Within r2SCAN+SOC, Sc<sub>7</sub>CoBr<sub>12</sub> [R-3, rhombohedral] (remark: The undoped crystal's own electrons and holes change the coefficient by 10 μV/K or more up to 10¹⁹ per cm³ at 300 K, up to 10²¹ at 600 K and up to 10²¹ at 900 K, and the second set's often at heavier doping and lower temperature too. Those values hang on the gap, and on giving electrons and holes the same relaxation time. r2SCAN usually makes a gap too narrow. HSE06 gives these bands a gap of 0.64 eV) is found to have a undoped conductivity over relaxation time (300 K) of 0.11 ×10¹⁸ per Ω m s, a undoped conductivity over relaxation time (600 K) of 1.1 ×10¹⁸ per Ω m s and a undoped conductivity over relaxation time (900 K) of 2.3 ×10¹⁸ per Ω m s.